SrCa$_3$Se$_8$ (strontium calcium selenide) [P2, monoclinic] by OFR2 -> mixing enthalpy with respect to C2/c SrSe$_2$ and C2/c CaSe$_2$ 3.668 meV/atom